DFT results

Formula  Symmetry  Case  Functional  Remark  Result
trigonal Hf2TiS3Se3  P3m1  (0001)-plane biaxial strain: +2.4%  r2SCAN0  -  theoretical bandgap energy 1.75 eV
CdI2-type MnI2  -  -  DFT-LDA  not the ground state  lowest q = 0 optical phonon frequency ν_opt (minus sign if imaginary) 69.79 cm⁻¹
orthorhombic ScPb2NbO6  Amm2  (100)-plane biaxial strain: +1%  PET-OMAD-S (machine-learned potential)  -  strain energy per atom 1.373 meV per atom; mean biaxial stress (tension positive) 1.547 GPa
TiS2  -  2D slab  HSE  -  theoretical minimum direct energy gap 1.188 eV
trigonal ordered Mg0.5Zn0.5O  P3m1  -1% uniaxial deformation along [0001]  GGA-PBEsol  -  a-axis lattice constant 3.278 Å; unit cell dimension c 5.079 Å; volumetric mass density 4.276 g/cm³; avg. NN distance rNN 1.972 Å; d_min(O–first shell) 1.964 Å; maximum first-shell bond length around oxygen 1.987 Å
Y2InN3  I4/mmm  -  GGA-PBEsol  -  volumetric mass density 6.712 g/cm³; avg. NN distance rNN 2.359 Å; a-axis lattice constant 3.404 Å; unit cell dimension c 14.29 Å; average distance from the Y site to its 6 nearest neighbors 2.398 Å
ZrVSi2  Immm  -  GGA-PBEsol  -  density of states within about 0.2 eV of the Fermi energy 0.563 states/eV per atom; average Fermi velocity 4.646 10⁵ m/s
hexagonal WReSe4  P-6m2  -  SCAN  -  magnetic moment per atom 0.16 μ_B/atom